Simulation summary

At the HSE06 on r²SCAN geometries level, an O atom (bonded to 2 In, 1 Ga and 1 Zn; 2.70 Å from the defect) at interstitial H (charge -1; as H on metal; nearest metals Zn at 1.7 Å, In at 1.8 Å, Ga at 3.0 Å, Zn at 3.0 Å and Ga at 3.5 Å) in amorphous InGaZnO4 (cooled at 270 K/ps) (remark: such values missed their lab check; a learned potential made the glass; usually not the lowest form at this charge) shows a quadrupole coupling C_Q of ¹⁷O of -3.28 MHz.
According to LAK on r²SCAN geometries, an O atom (bonded to 2 In and 1 Zn; 3.06 Å from the defect) at interstitial H (charge +1; as a hydroxyl; nearest metals Ga at 2.4 Å, Zn at 2.6 Å, In at 2.7 Å, Ga at 2.8 Å and In at 2.9 Å) in amorphous 2:2:1 indium-gallium-zinc oxide (remark: such values missed their lab check; a learned potential made the glass) has a quadrupole coupling C_Q of ¹⁷O of 3.10 MHz.
At the r²SCAN with semicore states level, an O atom (bonded to 3 In and 1 Zn at 2.03 to 2.26 Å) in amorphous 1:3:2 indium-gallium-zinc oxide (pristine, quenched model 2) (remark: such values missed their lab check; a learned potential made the glass) shows a quadrupole coupling C_Q of ¹⁷O of -1.93 MHz.
According to HSE06 on r²SCAN geometries, an O atom (neighbours Zn at 1.94 Å (which has 3 O), Zn at 2.03 Å (4 O), Zn at 2.04 Å (4 O), In at 2.10 Å (5 O); 1.7 Å from the defect) at an O vacancy (charge +2; the missing O was bonded to 1 In and 3 Zn; nearest metals Zn at 2.0 Å, Zn at 2.2 Å, Zn at 2.5 Å, In at 2.6 Å and Zn at 3.4 Å) in amorphous In-Zn oxide (In:Zn = 1:1) (remark: such values missed their lab check; a learned potential made the glass) has a quadrupole coupling C_Q of ¹⁷O of -2.40 MHz and a field-gradient asymmetry η of 0.57.